Calculated properties

compound, space group, functional, volume [Å³ per atom]
Li2ZrSb2, P-3m1, r²SCAN, 23.1
ZrBeB6, Fm-3m, PBE, 17.0